Simulation summary

Compound  Space group  Case  Theory  Remark  Result
baddeleyite-type HfO2  -  oxygen self-interstitial paired with tin at the hafnium position (O_i–Sn_Hf), charge +1, spin 1/2, about C1 symmetry, nucleus: O with 1 Sn at 2.05 Å and 2 Hf at 2.07 to 2.15 Å, 3.3 Å from the atom with the most spin  r2SCAN on HSE06 geometries  -  ¹⁷O quadrupolar coupling constant C_Q -3.80 MHz; spin density integrated over the atom's Voronoi cell 0.014 electrons
monoclinic ZrO2  -  zinc at the zirconium position (Zn_Zr), charge -1, spin 1/2, about C1 symmetry, nucleus: O with 3 Zr at 2.07 to 2.18 Å, 2.39 Å from the atom with the most spin  r2SCAN on HSE06 geometries  this charge is never the stable one  ¹⁷O quadrupolar coupling constant C_Q -2.63 MHz; spin density integrated over the atom's Voronoi cell 0.186 electrons
β-Ga2O3  C2/m  Be on Ga's site next to Ca on Ga's site, charge -1, spin 1/2, on the Ga site with 4 O at a mean 1.84 Å and the Ga site with 6 O at a mean 2.00 Å, about C1 symmetry, nucleus: O with 1 Be at 1.63 Å and 2 Ga at 1.84 to 1.93 Å, 2.41 Å from the atom with the most spin  r2SCAN on HSE06 geometries  -  ¹⁷O quadrupolar coupling constant C_Q 4.07 MHz; spin density integrated over the atom's Voronoi cell 0.145 electrons
alpha-quartz SiO2  -  sulfur at the oxygen position paired with carbon at the silicon position (S_O–C_Si), charge -1, spin 1/2, about C1 symmetry, nucleus: O with 1 C at 1.36 Å and 1 Si at 1.63 Å, 1.36 Å from the atom with the most spin  r2SCAN on HSE06 geometries  a lower, rearranged state exists  ¹⁷O quadrupolar coupling constant C_Q -9.09 MHz; spin density integrated over the atom's Voronoi cell 0.088 electrons
α-Al2O3  -  zirconium at the aluminum position paired with carbon at the aluminum position (Zr_Al–C_Al), charge -1, spin 1/2, about C1 symmetry, nucleus: O with 3 Al at 1.76 to 1.84 Å, 2.49 Å from the atom with the most spin  r2SCAN on HSE06 geometries  this charge is never the stable one  ¹⁷O quadrupolar coupling constant C_Q 2.44 MHz; spin density integrated over the atom's Voronoi cell 0.046 electrons
HfZrO4  Pc, #7  yttrium at the zirconium position (Y_Zr), polar orthorhombic phase, Hf and Zr in alternate (001) planes, charge +1, spin 1, about C1 symmetry, nucleus: O with 1 Zr at 2.13 Å, 1 Hf at 2.19 Å and 1 Y at 2.38 Å, with the most spin  r2SCAN on HSE06 geometries  a lower, rearranged state exists  ¹⁷O quadrupolar coupling constant C_Q -11.3 MHz; spin density integrated over the atom's Voronoi cell 0.678 electrons
anatase (TiO2)  -  yttrium at the titanium position paired with aluminum at the titanium position (Y_Ti–Al_Ti), charge -1, spin 1/2, about Cs symmetry, nucleus: O with 1 Al at 2.03 Å, 1 Ti at 2.16 Å and 1 Y at 2.34 Å, with the most spin  r2SCAN on HSE06 geometries  this charge is never the stable one  ¹⁷O quadrupolar coupling constant C_Q -14.0 MHz; spin density integrated over the atom's Voronoi cell 0.847 electrons
bixbyite In2O3  Ia-3, #206  missing indium atom paired with molybdenum at the indium position (V_In–Mo_In), charge +1, spin 1/2, on the In site with 6 O at a mean 2.18 Å and the In site with 6 O at a mean 2.19 Å, about C1 symmetry, nucleus: O with 4 In at 2.16 to 2.22 Å, 2.66 Å from the atom with the most spin  hybrid DFT (HSE06)  this charge is never the stable one; the sign means little, as η is near 1  ¹⁷O quadrupolar coupling constant C_Q -1.40 MHz; quadrupolar asymmetry parameter η_Q 0.93